Zr3NbHf2GeSi2 in Amm2 / r2SCAN+rVV10 (remark: doubtful: it includes the strain energy of another functional's geometry) / excess enthalpy over a mechanical mixture of P-62m Hf3Zr3GeSi2 and P-62m Nb3Zr3GeSi2 -13.47 meV/atom